First-principles data

formula, method, spacing [Å]
matlockite-type LaOBr (001) covered by W (110), r²SCAN+rVV10, 2.60
orthorhombic perovskite-type SrHfO3 (001) covered by Sb (0001), r²SCAN+rVV10, 1.94